First-principles data

Q: What does r2SCAN meta-GGA give for C40 niobium disilicide?
A: The mean net atomic charge of Nb from Bader analysis is 0.90 e and the mean net atomic charge of Si from Bader analysis is -0.45 e.

Q: What does r2SCAN meta-GGA give for AlPdY4 (F-43m, No. 216)?
A: The mean net atomic charge of Y from Bader analysis is 1.13 e, the mean net atomic charge of Pd from Bader analysis is -2.57 e and the mean net atomic charge of Al from Bader analysis is -1.70 e.

Task: estimate the r2SCAN+rVV10 result for arsenic pentaselenide (As2Se5) (Fdd2, No. 43).
Answer: C11 31.2 GPa, C12 4.0 GPa, C13 16.4 GPa, C22 12.9 GPa, C23 11.4 GPa and C33 16.8 GPa

Q: What does r2SCAN meta-GGA give for Al6Ag2Cu (Immm, No. 71)?
A: The bulk modulus B is 97 GPa.